crystal	system	method	remark	result
surface step AlH(N(CH3)3)* → H* + Al(N(CH3)3)* on Al-terminated Ni2Al3 (10-11)	-	optB88-vdW//rev-vdW-DF2	the same calculation in rev-vdW-DF2 missed its lab check	activation energy (Ea) relative to the adsorbed reactant state 0.26 eV
CH3CH2I* dissociation to C2H5* + I* on CO/Mo(110) with 10.7 CO species/nm²	1.12 nm² cell	RPBE//rev-vdW-DF2	the reactant is unbound in this method, so this means little	activation energy (Ea) relative to the adsorbed reactant state 1.45 eV
CH3C(CH2)N_ad → CH3CN_ad + CH2_ad on Co-precovered CoSi2(111) (Si-term., 2.7 Co_ad/nm²)	1.12 nm² cell	rev-vdW-DF2	this method missed its lab check on clean surfaces' barriers	activation energy (Ea) relative to the adsorbed reactant state 1.35 eV; Ea,rev (from separately adsorbed products) 0.77 eV; TS energy shift, covered minus clean surface, gas-referenced -0.07 eV
the reaction CH3CH2OH* → CH3CHOH* + H* on Ir(111) precovered with 1.9 hfac per nm²	1.61 nm² cell, hfac: hexafluoroacetylacetonate	r2SCAN+rVV10//rev-vdW-DF2	the same calculation in rev-vdW-DF2 missed its lab check on clean surfaces' barriers; the barrier may be too high, as the path starts above the reactants' lowest state	activation energy (Ea) relative to the adsorbed reactant state 1.08 eV; Ea,rev (from separately adsorbed products) 1.10 eV